DFT results

BaSrAg2Au2Sn2Se8 (P2), -2% biaxial strain in the (001) plane / HSE06 / calculated energy gap 1.39 eV
SmNiRuGe2 (I-4m2) / GGA-PBEsol (remark: without LO-TO splitting) / highest optical phonon frequency at Γ 291 1/cm
CrPt2Cu (P4/mmm) / r²SCAN / cell volume per atom 13.8 Å^3/atom
Pt5Ni4Au (P4/mmm) / GGA-PBEsol / cell volume per atom 13.5 Å^3/atom
AuZn8 (I4/mmm) / r²SCAN / density of states within about 0.2 eV of the Fermi energy 0.302 states/eV per atom
Ba2CdZnO2S2 (P3m1) / rVV10 / elastic constant C33 75.77 GPa / elastic constant C44 26.23 GPa / Poisson's ratio ν_H in the Hill approximation 0.326 / speed of sound (longitudinal, polycrystalline) 4.209 km s⁻¹ / speed of sound (shear waves, polycrystal) 2.141 km s⁻¹ / θ_D^el 250.6 K
MnCu14Ge (P4/mmm) / GGA-PBEsol / cell volume per atom 11.7 Å^3/atom
wolframite-type GaTaO4 (P2/c) / HSE06 / cell volume per atom 10.6 Å^3/atom
TiSn3S8 (P3m1), +1% uniaxial strain along [1-100] / r2SCAN+D3(BJ) / cell volume per atom 22.3 Å^3/atom
In3GaN4 (Pm-3m) / r²SCAN / K_0 192 GPa
Co5PdAl6 (Cmmm) / MS-B86bl / density of states within about 0.4 eV of the Fermi energy 0.381 states/eV per atom / spin polarisation near the Fermi level 49.41 % / largest local magnetic moment (spin contribution) 0.640 Bohr magnetons
Ta5Ru (Cmmm), +1.5% shear strain between [010] and [100] / revTPSS / density of states within about 0.2 eV of the Fermi energy 0.763 states/eV per atom
SrHOI (P63mc) / GGA-PBEsol / electron effective mass 0.32 m0
LiTaO3 (Pnma), at 3 GPa / HSE06+BSE / lowest direct exciton binding energy 0.538 eV / n_BSE(589 nm) 2.223 [expt.: LiTaO3 (R3c) at ambient pressure: refractive index = 2.18 (single crystal, at 633 nm, listed as n0)]
AgSn2Se3 (Immm), +2% biaxial strain in the (001) plane / TPSS / density of states within about 0.2 eV of the Fermi energy 0.369 states/eV per atom
PtBr2 (Pa-3) / GGA-PBEsol / cell volume per atom 21.8 Å^3/atom
15R-SiC, -1.6% uniaxial strain along [1-100] / mBJ / hole effective mass (harmonic mean over directions) 0.684 m0 [expt.: SiC (6H, P63mc): hole mass = 1 m_e (p-type, Hall measurements)]
chalcopyrite LiInTe2 (I-42d) / GGA-PBEsol (remark: without LO-TO splitting) / highest optical phonon frequency at Γ 329 1/cm
FePd6Ni2 (Fmmm), -1.2% biaxial strain in the (001) plane / r²SCAN / density of states within about 0.2 eV of the Fermi energy 0.650 states/eV per atom / spin polarisation near the Fermi level -61.33 % / largest local magnetic moment (spin contribution) 3.411 Bohr magnetons
LaCuSe2 (P63/mmc) / TASK / strong-absorption onset (α = 10 μm⁻¹) 3.189 eV / spectral reflectance at 589 nm 14.73 % / real part of the complex refractive index at 589 nm 2.245 / 589 nm extinction coefficient 0.000 / real part of the complex refractive index at 193 nm 2.096 / 193 nm extinction coefficient 1.344
Rh6PdPt (Cmmm) / MACE-MPA-0 (machine-learned potential) / softest optical mode frequency at q = 0 (negative if unstable) 101.7 1/cm
TaHf2C2 (R-3m) / optPBE-vdW / cell volume per atom 14.3 Å^3/atom
RuPtNi4 (C2/m) / GGA-PBEsol / cell volume per atom 11.7 Å^3/atom
ZrSnSi2O8 (I-4), +1.5% biaxial strain in the (001) plane / MS-B86bl / electron effective mass 0.46 m0
Sc2FeC2 (C2/m) / PET-OMat-S (machine-learned potential) / formation enthalpy -0.45 eV atom⁻¹
PbZn3S2Se2 (Pmm2) / r²SCAN / cell volume per atom 24.4 Å^3/atom
NaCrHfTe4 (Cm), spins alternating (001) planes / r²SCAN / cell volume per atom 31.4 Å^3/atom
Hf5Se3S (Cm) / GGA-PBEsol / cell volume per atom 20.2 Å^3/atom
InScAl2N4 (P3m1), on the lattice of InGaAl2N4 / HSE06 / calculated energy gap 2.85 eV
Na2NiCrF7 (Imma) / r²SCAN / net spin moment 0.45 μ_B/atom
ZrRuSi (Ima2) / HSE06 / calculated energy gap 0.00 eV [expt.: ZrRuSi (Fe2P type, P-62m): band gap = 0 eV (a metal, no gap)]
PtPd3Ge4 (Pm), +3.38% shear strain between [100] and [010] / r²SCAN / average nearest-neighbor distance 2.488 Å / min. Pt–1NN distance 2.483 Å / maximum distance from Pt to its first-shell neighbors 3.010 Å